Computed values

1. a-InGaZnO<sub>4</sub>, Ga atom (neighbours O at 1.82, 1.83 and 1.84 Å; H at 1.60 Å; nearest metal Ga at 2.84 Å; 1.6 Å from the defect) at an O vacancy holding one H (charge -1; as H on metal; the missing O was bonded to 1 Ga and 2 Zn; nearest metals Zn at 1.9 Å, Ga at 2.0 Å, Zn at 2.1 Å, Ga at 2.6 Å and Zn at 2.9 Å): LAK on r2SCAN geometries (remark: such values missed their lab check; a learned potential made the glass; metals trap two of the electrons, and in HSE06 such forms are almost never as stable as charge +1; includes a lasting rearrangement of the glass) ⁷¹Ga quadrupole coupling constant (C_Q) -7.9 MHz, η<sub>Q</sub> 0.43